a single Mo adatom on Mo(211) | transition-state theory on RPBE with r2SCAN+rVV10's prefactor (remark: the same calculation in r2SCAN+rVV10 missed its lab check on barriers; the prefactor is assumed, and may be tenfold off) | exchange rate per path with a surface atom at 25 °C: 6.9e-07 s⁻¹ | exchange rate per path with a surface atom at 100 °C: 0.0038 s⁻¹ | exchange rate per path with a surface atom at 250 °C: 71 s⁻¹ | exchange rate per path with a surface atom at 400 °C: 17000 s⁻¹